Calculated properties

| Crystal | Space group | Theory | Formation energy [eV per atom] |
|---|---|---|---|
| CdPSeS2 | C2/m | PET-OMAD-S+D3(BJ) (machine-learned potential) | -0.4 |